Calculated properties

Formula & Case & Functional & Remark & Optical permittivity along a & Optical permittivity along b & Optical permittivity along c \\
\hline
Ruddlesden-Popper Sr3Ti2O7 with 2 Al for Ti and 1 O vacancy in 2 formula units & lowest arrangement found, stress-free, space group Cmmm, the ideal Ruddlesden-Popper cell's axes a ≤ b & PBEsol on r²SCAN+rVV10 geometries & this method missed its lab check & 4.44 & 4.44 & 4.52 \\
(Y, Al) co-substituted perovskite CaTiO₃ (4 Y on Ca sites and 4 Al on Ti sites per 8 formula units) & one SQS supercell relaxed to zero stress, P1 symmetry, pseudocubic a ≤ b ≤ c & LDA & the same calculation in PBEsol on the r2SCAN+rVV10 structure missed its lab check & 5.03 & 5.02 & 5.07 \\
B1 MgO with 1 substitutional Be on the Mg sublattice per 16-formula-unit supercell & (001) film clamped to the lattice of VN, space group Cm, pseudocubic axes a ≤ b & LDA & the same calculation in PBEsol on the r2SCAN+rVV10 structure missed its lab check & 3.08 & 3.08 & 3.16 \\
perovskite SrHfO3 with 2 interstitial H and 1 Sr vacancy in 8 formula units & lowest arrangement found, stress-free, space group Pm, pseudocubic axes a ≤ b ≤ c & LDA & the same calculation in PBEsol on the r2SCAN+rVV10 structure missed its lab check & 4.38 & 4.37 & 4.22 \\